[r²SCAN+rVV10] dried amorphous SiO2 surface with strained, exposed Si and a free OH density of 1.4 nm⁻², C atom (in C5H13AlO; bonded to 3 H and C; one of 2 alike) of reacted AlMe2(OiPr) (inserted into a surface Si-O bond), coverage 0.69 per nm² (remark: one small patch, and a learned potential made the glass; the surface is metastable, as it has a lower form; other products may be lower): carbon–hydrogen bond length = 1.09 Å, bonded C–C distance = 1.51 Å, height z (z = 0 at the top heavy atom of the adsorbate-free surface) = 1.8 Å
[r²SCAN+rVV10] clean Co(0001), C atom (in CH3In; bonded to 3 H and In) of reacted InMe3 (split into CH3In (on Co) and 2 × CH3 (on Co)), coverage 1.19 per nm² (remark: other products may be lower): carbon–hydrogen bond length = 1.09 Å, carbon–indium bond length = 2.15 Å, height z (z = 0 at the top heavy atom of the adsorbate-free surface) = 4.3 Å
[r²SCAN+rVV10] clean Ir(111), C atom (in C2H5; bonded to 3 H and C; one of 2 alike) of the adsorbed product of the step ZnEt* → Zn* + Et* (earlier: ZnEt2 dissociates at its bond to Et), coverage 0.98 per nm² (remark: the product may have lower forms): carbon–hydrogen bond length = 1.10 Å, bonded C–C distance = 1.52 Å, height z (z = 0 at the top heavy atom of the adsorbate-free surface) = 3.0 Å
[r²SCAN+rVV10] bare Si(100), with buckled dimers (p(2×2)), C atom (in C6H15O3Si; bonded to H, O and C, and to Si of the surface) of reacted Si(OEt)4 (split into C6H15O3Si (on Si) and C2H5O (on Si)), coverage 0.85 per nm² (remark: other products may be lower): carbon–hydrogen bond length = 1.09 Å, carbon–oxygen bond length = 1.45 Å, bonded C–C distance = 1.52 Å, d(C–Si_surf) = 1.95 Å, height z (z = 0 at the top heavy atom of the adsorbate-free surface) = 1.5 Å
[r²SCAN+rVV10] clean Rh(111), C atom (bonded to H, 2 C and Zr; one of 5 alike) of intact adsorbed ZrCp(NMe2)3, coverage 1.01 per nm²: carbon–hydrogen bond length = 1.08 Å, d_min(C–C) = 1.40 Å, d_max(C–C) = 1.42 Å, carbon–zirconium bond length = 2.64 Å, height z (z = 0 at the top heavy atom of the adsorbate-free surface) = 5.1 Å
[r²SCAN+rVV10] clean Mo(110), C atom (bonded to H and 2 N) of intact adsorbed 1,2,4-triazole, coverage 0.89 per nm²: carbon–hydrogen bond length = 1.08 Å, shortest C–N bond length = 1.36 Å, longest C–N bond length = 1.38 Å, height z (z = 0 at the top heavy atom of the adsorbate-free surface) = 2.2 Å
[r²SCAN+rVV10] clean TiN(100), C atom (in C3H7Cl2Si; bonded to 2 H, C and Si) of reacted Si(nPr)Cl3 (split into C3H7Cl2Si (on Ti) and Cl (on Ti)), coverage 0.86 per nm² (remark: other products may be lower): carbon–hydrogen bond length = 1.09 Å, bonded C–C distance = 1.54 Å, carbon–silicon bond length = 1.88 Å, height z (z = 0 at the top heavy atom of the adsorbate-free surface) = 4.2 Å
[r²SCAN+rVV10] hydroxylated anatase TiO2(001), with 4.7 terminal OH per nm², C atom (in C9H21O3Ti; bonded to 3 H and C; one of 6 alike) of the adsorbed product of the step O-H* + Ti(OiPr)4 → O-Ti(OiPr)3* + iPrOH, coverage 0.78 per nm² (remark: the real surface's full reconstruction is left out; the product may have lower forms): carbon–hydrogen bond length = 1.09 Å, bonded C–C distance = 1.52 Å, height z (z = 0 at the top heavy atom of the adsorbate-free surface) = 2.6 Å
[r²SCAN+rVV10] H/Si0.5Ge0.5(100)-(2×1) with two H per dimer, one on each atom, C atom (in C5H9N2, which has no bond to the surface; bonded to H and 2 N) of reacted 1,3-dimethylimidazol-2-ylidene (turned into C5H9N2 (with H from the slab, with no bond to the surface)), coverage 0.82 per nm² (remark: one random arrangement of the alloy; other products may be lower): carbon–hydrogen bond length = 1.08 Å, shortest C–N bond length = 1.38 Å, longest C–N bond length = 1.39 Å, height z (z = 0 at the top heavy atom of the adsorbate-free surface) = 2.6 Å
[r²SCAN+rVV10] β-Si3N4(0001) termination carrying 6.0 NH2 + 6.0 NH per nm², C atom (bonded to H and 2 C) of intact adsorbed hexafluoroacetylacetone (enol), coverage 0.67 per nm² (remark: at best metastable, as a reacted form is lower): carbon–hydrogen bond length = 1.08 Å, d_min(C–C) = 1.37 Å, d_max(C–C) = 1.49 Å, height z (z = 0 at the top heavy atom of the adsorbate-free surface) = 1.9 Å
[r²SCAN+rVV10] a-Al2O3 (7.2 OH/nm²), C atom (in C3H7Cl2Si; bonded to 2 H, C and Si) of reacted Si(nPr)Cl3 (split into C3H7Cl2Si (on O) and Cl (with no bond to the surface)), coverage 0.90 per nm² (remark: one small patch, and a learned potential made the glass; the surface is metastable, as it has a lower form; other products may be lower): carbon–hydrogen bond length = 1.10 Å, bonded C–C distance = 1.54 Å, carbon–silicon bond length = 1.84 Å, height z (z = 0 at the top heavy atom of the adsorbate-free surface) = 2.4 Å
[r²SCAN+rVV10] clean Cu(111), C atom (bonded to 2 H, O and C) of intact adsorbed BuOH, coverage 1.14 per nm²: carbon–hydrogen bond length = 1.10 Å, carbon–oxygen bond length = 1.45 Å, bonded C–C distance = 1.51 Å, height z (z = 0 at the top heavy atom of the adsorbate-free surface) = 3.2 Å
[r²SCAN+rVV10] bare Ru(0001), C atom (in C10H9Ru; bonded to H, 2 C and Ru, and to Ru of the surface; one of 2 alike) of the adsorbed product of the step RuCp2 → C10H9Ru* + H* (RuCp2 dissociates at a C-H bond of a ring), coverage 0.99 per nm² (remark: the product may have lower forms): carbon–hydrogen bond length = 1.08 Å, d_min(C–C) = 1.43 Å, d_max(C–C) = 1.50 Å, carbon–ruthenium bond length = 2.17 Å, d(C–Ru_surf) = 2.39 Å, height z (z = 0 at the top heavy atom of the adsorbate-free surface) = 2.4 Å
[r²SCAN+rVV10] OH-terminated m-HfO2(-111) (terminal OH: 2.3 nm⁻², bridging OH: 2.3 nm⁻²), C atom (in C8H21HfN2O; bonded to 3 H and C; one of 4 alike) of the adsorbed product of the step O-Hf(NEt2)3* + H2O → O-Hf(NEt2)2(OH)* + HNEt2 (earlier: Hf(NEt2)4 binds at O-H and loses NEt2 as HNEt2), coverage 0.76 per nm² (remark: the product may have lower forms): carbon–hydrogen bond length = 1.09 Å, bonded C–C distance = 1.52 Å, height z (z = 0 at the top heavy atom of the adsorbate-free surface) = 1.9 Å
[r²SCAN+rVV10] bare RuAl(110), C atom (in C4H4S; bonded to H and 2 C, and to Al and Ru of the surface) of reacted thiophene (rearranged), coverage 1.00 per nm² (remark: other products may be lower): carbon–hydrogen bond length = 1.10 Å, d_min(C–C) = 1.44 Å, d_max(C–C) = 1.59 Å, d(C–Al_surf) = 2.14 Å, d(C–Ru_surf) = 2.42 Å, height z (z = 0 at the top heavy atom of the adsorbate-free surface) = 1.8 Å
[r²SCAN+rVV10] clean (010)-oriented NiSi surface (Pnma convention, b shorter than a and c), C atom (bonded to 3 H and C) of intact adsorbed acetic acid, coverage 0.89 per nm² (remark: the thin slab distorts; the surface is metastable, as it has a lower form; at best metastable, as a reacted form is lower): carbon–hydrogen bond length = 1.09 Å, bonded C–C distance = 1.50 Å, height z (z = 0 at the top heavy atom of the adsorbate-free surface) = 2.9 Å
[r²SCAN+rVV10] clean W(110), C atom (bonded to H and 2 C, and to 2 W of the surface) of intact adsorbed Ru(EtCp)2, coverage 0.88 per nm² (remark: partly dissociated, with a bond stretched by over 18%): carbon–hydrogen bond length = 1.17 Å, d_min(C–C) = 1.49 Å, d_max(C–C) = 1.51 Å, d_min(C_ads–W_surf) = 2.30 Å, longest C–W(surf) bond length = 2.40 Å, height z (z = 0 at the top heavy atom of the adsorbate-free surface) = 1.9 Å
[r²SCAN+rVV10] gaseous isopropoxodimethylindium (InMe2(OiPr)), C atom (bonded to 3 H and In; one of 2 alike), isolated molecule: carbon–hydrogen bond length = 1.09 Å, carbon–indium bond length = 2.14 Å
[RPBE at r²SCAN's lattice] HfZrO4 [Pc], carbon-hydrogen pair (C(O)–H(i)), polar orthorhombic phase, Hf and Zr in alternate (001) planes, charge +3, at a 3-fold site of O, C1 symmetry (remark: the structure may be metastable in r2SCAN): carbon–hydrogen bond distance in the defect center = 1.101 Å
[r²SCAN+rVV10] gaseous (ethyldimethylamine)trihydridoaluminium (AlH3(NEtMe2)), C atom (bonded to 3 H and C), isolated molecule: carbon–hydrogen bond length = 1.09 Å, bonded C–C distance = 1.51 Å
[r²SCAN+rVV10] gaseous (benzene)(1,3-cyclohexadiene)ruthenium (Ru(C6H6)(chd)), C atom (bonded to H, 2 C and Ru; C-C 1.43 to 1.52 Å, C-Ru 2.16 Å; one of 2 alike), isolated molecule: carbon–hydrogen bond length = 1.09 Å
[r²SCAN+rVV10] gaseous 3-hexyne, C atom (bonded to 3 H and C; one of 2 alike), isolated molecule: carbon–hydrogen bond length = 1.09 Å, bonded C–C distance = 1.53 Å
[r²SCAN+rVV10] gaseous triethylphosphine (PEt3), C atom (bonded to 2 H, C and P; one of 3 alike), isolated molecule: carbon–hydrogen bond length = 1.09 Å, bonded C–C distance = 1.53 Å, carbon–phosphorus bond length = 1.85 Å
[r²SCAN+rVV10] hydroxylated w-ZnO(0001) with a bridging OH coverage of 5.6 nm⁻², C atom (bonded to H and 2 C; one of 5 alike) of intact adsorbed aniline, coverage 0.92 per nm² (remark: the slab has an unscreened polarization field; a bond of the surface opens): carbon–hydrogen bond length = 1.09 Å, d_min(C–C) = 1.39 Å, d_max(C–C) = 1.40 Å, height z (z = 0 at the top heavy atom of the adsorbate-free surface) = 1.1 Å